Calculated properties

the gas-phase dissociation Ir(hfac) → Ir + hfac, hfac: hexafluoroacetylacetonato by r2SCAN-D4//ωB97X-D3(BJ) (remark: not checked against measurements; includes a large, rough spin-orbit shift) -> 0 K bond dissociation energy 3.75 eV